Calculated properties

| compound | case | method | remark | result |
|---|---|---|---|---|
| Ge dangling bond back-bonded to three O atoms near the GeO$_2$/Ge(001) interface | 3.7 Å into the amorphous GeO2 from interface 2, total charge 0, reaction: Ge-H + NH3 → Ge-NH2 + H2 | r2SCAN meta-GGA | one path at one site in one model; the bonds that change differ from those named; more than one step, with one saddle converged; not checked against measurements | forward energy barrier 1.27 eV |
| non-defective Ga-O bond near the Al$_2$O$_3$-on-In$_{0.5}$Ga$_{0.5}$As(110) interface | 0.0 Å into the amorphous Al2O3 from interface 1, the upper (110) face of In0.5Ga0.5As against Al2O3, total charge 0, reaction: Ga-O + H2 → Ga-H + H-O | RPBE | one path at one site in one model; not checked against measurements | forward energy barrier 0.69 eV; reverse energy barrier 0.21 eV; reaction energy ΔE$_r$ (E$_{FS}$ − E$_{IS}$) 0.48 eV |
| a Si dangling bond (backed by three Si) near the interface of HfSiO4 on Si(001) | 0.6 Å into the Si from interface 1, the upper (001) face of Si against HfSiO4, total charge 0, reaction: Si• + H2S → Si-SH + H | LC-ωPBE | one path at one site in one model; a route with other bond changes is lower; the released atom ends up bonded, not free; an end point may not be fully relaxed; more than one step, with one saddle converged; the path dips below its start; not checked against measurements | forward energy barrier 0.84 eV |
| unsaturated bond on a Si atom bonded to three O atoms, close to the interface of SiO$_2$ on Si$_{0.5}$Ge$_{0.5}$(001) strained to match Si | 3.6 Å into the amorphous SiO2 from interface 2, total charge 0, reaction: Si-Cl + H2O → Si-OH + HCl | HISS | one path at one site in one model; the reactants have a lower arrangement; not checked against measurements | forward energy barrier 1.21 eV; reaction energy ΔE$_r$ (E$_{FS}$ − E$_{IS}$) -0.25 eV |
| Si-centred dangling bond with O₂Si back-bonds near the interface of SiO$_2$ on Si(001), model #2 | 0.9 Å into the amorphous SiO2 from interface 1, total charge 0, reaction: Si-Cl + H2O → Si-OH + HCl | r2SCAN meta-GGA | one path at one site in one model; not checked against measurements | forward energy barrier 1.43 eV; reverse energy barrier 1.65 eV; reaction energy ΔE$_r$ (E$_{FS}$ − E$_{IS}$) -0.22 eV |
| near-interface O vacancy in polar-face SiO$_2$/4H-SiC interface model 3 | 0.7 Å into the amorphous SiO2 from interface 1, the Si face, (0001), of 4H-SiC against SiO2, total charge 0, reaction: among the atoms of Si-Si + H2, a step that breaks H-H and forms Si-H and Si-H | RPBE | one path at one site in one model; a more direct path may be much lower; not checked against measurements | forward energy barrier 1.43 eV; reverse energy barrier 2.89 eV |
| an N vacancy near the interface of SiO2 on the polar faces of Al0.25Ga0.75N | 5.9 Å into the Al0.25Ga0.75N from interface 2, the N face, (000-1), of Al0.25Ga0.75N against SiO2, total charge +1, reaction: the N vacancy + H2 → 2 H on its cations | HISS | one path at one site in one model; the H2 is bound to the site; the start is hardly a minimum; not checked against measurements | forward energy barrier 0.04 eV; reaction energy ΔE$_r$ (E$_{FS}$ − E$_{IS}$) -2.42 eV |